According to r2SCAN+rVV10, MgMoO6Te (space group P21212, no. 18) has a median energy of the optical transitions of 7.292 eV.
According to HSE03, BaSnNb2O8 (space group C2/m) has a calculated band gap of 5.6 eV.
At the PET-OMat-S (machine-learned potential) level, Ga2Pt2ScSr (space group P-3m1, no. 164) (remark: without LO-TO splitting) shows a top optical phonon of 218 cm⁻¹.
According to HISS, a neutral Te vacancy (site 1 of 2) in BaMo6Te6 (space group P-6) (26-atom cell) has a calculated widest gap near the Fermi level of 0.336 eV and a calculated gap between filled and empty levels of 0.336 eV.
At the r²SCAN level, an iridium dopant on a platinum site (IrPt) in PtRhSi (space group F-43m, no. 216) (1 in every 8 substituted) shows a density of states within about 0.4 eV of the Fermi level of 0.351 states/eV per atom.
At the WC level, the (11-20) surface of PdZnF6 (space group R-3) (10.0 Å film) shows a surface energy of 0.8 J/m².
According to PET-OMat-S (machine-learned potential), Ag2AlInSc4 (space group R-3m, no. 166) has an energy of formation of -0.4 eV per atom.
At the optPBE-vdW level, AcNaPo2 (space group R-3m, no. 166) (remark: doubtful: it includes the strain energy of another functional's geometry) shows an energy of formation of -1.2 eV per atom.
At the PET-MAD-S 1.6 (machine-learned potential) level, CsSnF3 (space group Pnma) shows a bulk modulus of 19 GPa.
At the rMS-RPBEl level, CaSb3 (space group C2/m, no. 12) shows a density of states within about 0.4 eV of the Fermi level of 0.216 states/eV per atom.
At the optB88-vdW level, a neutral magnesium-on-lanthanum antisite (MgLa) in Ca3LaMg8 (space group R3m, no. 160) (48-atom cell, chemical potentials of the pure elements) (remark: doubtful: it includes the strain energy of another functional's geometry) shows a defect formation energy of 0.5 eV.
According to GGA-PBEsol, a neutral bromine-on-bismuth antisite (BrBi) in Bi2BrO4Pr (space group P4/mmm, no. 123) (32 atoms per supercell) has a density of states within about 0.4 eV of the Fermi level of 0.821 states/eV per atom, a spin polarisation near the Fermi level of 85.86 %, a net spin moment of the cell of 4.006 μB and a largest spin moment on one atom of 1.198 μB.
According to GGA-PBEsol, RhRu5 (space group C2/m, no. 12) has a density of states within about 0.4 eV of the Fermi level of 0.869 states/eV per atom.
At the r²SCAN level, the Ta4W5 (101) surface (space group I4/mmm, no. 139) (9.1 Å thin film) shows a density of states within about 0.2 eV of the Fermi level of 0.785 states/eV per atom.
At the GGA-PBEsol level, Hf3S (space group I-4, no. 82) shows an energy of formation of -0.8 eV per atom.
At the HSE level, NiAuBi3 (space group P21/m) shows a density of states within about 0.4 eV of the Fermi level of 0.353 states/eV per atom.